At the PBEsol level, Ba2CaWS6 (I4/m) (-1% biaxial strain in the (001) plane) shows an elastic strain energy of 1.567 meV per atom and a ⟨σ∥⟩ (tension positive) of -1.009 GPa.

According to Vashishta (force field), SiO2 (I4/mmm) (-3% uniaxial strain along [100], other dimensions held) has an elastic strain energy of 2.864 meV per atom and a uniaxial normal stress (compression negative) of -1.540 GPa.

According to PBEsol, BaSr2Ti3O9 (P-3m1) (+2% biaxial strain in the (11-20) plane) (remark: doubtful) has an elastic strain energy of 10.85 meV per atom.

According to PBE, β-Li3VO4 (+1.6% uniaxial strain along [010], other dimensions held) has an elastic strain energy of 0.693 meV per atom and a uniaxial normal stress (compression negative) of 1.752 GPa.

At the revTPSS level, CuAu-ordered GaAlN2 (+1.5% uniaxial strain along [001]) shows an elastic strain energy of 1.217 meV per atom and a uniaxial normal stress (compression negative) of 2.520 GPa.

According to PET-OMAD-S+D3(BJ) (machine-learned potential), Zn7S5Se2 (I-4m2) (+1.12% shear strain between [001] and [100]) has an elastic strain energy of 0.338 meV per atom and a shearing stress (τ) of 0.494 GPa.

At the rigid-ion Morse (force field) level, ScAlO3 (R3c) (+1.6% biaxial strain in the (0001) plane) shows an elastic strain energy of 7.505 meV per atom and a ⟨σ∥⟩ (tension positive) of 7.356 GPa.

According to MACE-MPA-0 (machine-learned potential), Pd3AgCu2Sn2 (Pm) (-0.8% biaxial strain in the (001) plane) has an elastic strain energy of 0.804 meV per atom and a ⟨σ∥⟩ (tension positive) of -0.972 GPa.